When a -2.5%-strained iridium (111) surface with adsorbed O atoms is calculated with PET-MAD (a learned potential), the O adsorption energy at 1/4 ML coverage is -2.67 eV, the incremental adsorption energy of O from 1/4 to 1/2 ML coverage is -2.24 eV, the adsorption energy of oxygen on increasing the coverage from 1/2 to 1 ML is -0.782 eV and the wavenumber of the perpendicular mode of adsorbed O at 1/4 ML is 526 1/cm.